[OFR2] (001)-oriented Ca6Zn5Sn surface in Immm, t_film = 7.7 Å: E_vac − E_F = 3.14 eV
[GAM] Hf3TiBi2P2 in P3m1, (11-20) surface, 5.6 Å film: E_vac − E_F = 4.06 eV
[r²SCAN] ZrTiSn, (001) film, ≈8-Å-thick layer with the outermost Sn substituted by Ga, indices in the ordered crystal's lattice basis: E_vac − E_F = 3.32 eV
[GGA-PBEsol] (100)-oriented Ba4PBiO surface in I4mm, t_film = 7.7 Å: E_vac − E_F = 2.57 eV
[r2SCAN+SOC] HfNb4N5 in I4/m, (100) surface, 3.5 Å film: E_vac − E_F = 3.38 eV
[HSE12] (10-10)-oriented LaCu3Ge2 surface in P6_3/mmc, t_film = 10.6 Å: E_vac − E_F = 4.30 eV
[r²SCAN] (110)-oriented Ti3NbFe2 surface in P4/mmm, t_film = 10.4 Å: E_vac − E_F = 4.28 eV
[r2SCAN+SOC] (110)-oriented TiRh2Al3 surface in P4/mmm, t_film = 8.3 Å: E_vac − E_F = 4.52 eV
[LDA] (110)-oriented fluorite-type PtSn2 surface in Fm-3m, t_film = 4.6 Å: E_vac − E_F = 4.65 eV
[r²SCAN] (100)-oriented HfMoO4 surface in Cmmm, t_film = 6.7 Å: E_vac − E_F = 5.05 eV
[HSE] WRu3Al2, (110) film, about 8 Å thick ({110} on the underlying cubic axes), with Ni for the outermost Al: E_vac − E_F = 4.93 eV
[HSE] (001)-oriented NiAu2Sn4 surface in C2/m, t_film = 11.5 Å: E_vac − E_F = 4.57 eV
[r²SCAN] (110)-oriented MgLa2Y surface in P4mm, t_film = 7.8 Å: E_vac − E_F = 3.03 eV
[SOGGA] (11-20)-oriented Ru5Rh surface in P-6m2, t_film = 6.7 Å: E_vac − E_F = 4.51 eV
[r²SCAN] (101)-oriented Nb5Ga3 surface in I4/mcm, t_film = 11.3 Å: E_vac − E_F = 4.01 eV
[HSE] BaCo2Ga5 in Immm, (010) surface, 10.3 Å film: E_vac − E_F = 3.67 eV
[r2SCAN+SOC] (110)-oriented Ir2ZnAl surface in Fm-3m, t_film = 12.7 Å: E_vac − E_F = 5.01 eV
[optB88-vdW] (100)-oriented La2Rh2In surface in P4/mbm, t_film = 7.6 Å (remark: doubtful): E_vac − E_F = 2.49 eV
[r²SCAN] (010)-oriented Ni2VP3 surface in Pmc2_1, t_film = 8.6 Å: E_vac − E_F = 4.88 eV
[HSE] (11-20)-oriented Gd2Tl surface in P6_3/mmc, t_film = 5.4 Å: E_vac − E_F = 3.25 eV
[optB86b-vdW] Ti2TaSi6 in C222, (001) surface, 6.5 Å film: E_vac − E_F = 4.09 eV
[GGA-PBEsol] (010)-oriented Ti6MoCo5 surface in Cmmm, t_film = 12.5 Å: E_vac − E_F = 4.35 eV
[r2SCAN+D3(BJ)] HfNbIn in I4mm, (110) surface, 12.5 Å film: E_vac − E_F = 4.51 eV
[GGA-PBEsol] Hf3Si, (100) film, approx. thickness 11 Å, Ti instead of the outermost Hf: E_vac − E_F = 3.86 eV
[r2SCAN+rVV10] TiSi in Cmmm, (100) surface, 16.2 Å film: E_vac − E_F = 3.90 eV
[HSE] (100)-oriented MoCr4 surface in I4/m, t_film = 12.9 Å: E_vac − E_F = 4.35 eV
[GGA-PBEsol] Pt2Cu, (0001) film, ~13 Å thick: E_vac − E_F = 5.77 eV
[r2SCAN+SOC] BaAg2Bi2 in P4/nmm, (100) surface, 7.4 Å film: E_vac − E_F = 3.77 eV
[r²SCAN] (100)-oriented Ta2MoGa2 surface in P4/mbm, t_film = 6.7 Å: E_vac − E_F = 4.52 eV
[r²SCAN] (010)-oriented CaPdNiAl5 surface in Imm2, t_film = 10.9 Å: E_vac − E_F = 4.09 eV
[GGA-PBEsol] (11-20)-oriented Sc4GaAlN2 surface in P-6m2, t_film = 4.8 Å: E_vac − E_F = 3.22 eV
[GGA-PBEsol] B2 VRu in Pm-3m, (110) surface, 10.5 Å film: E_vac − E_F = 4.75 eV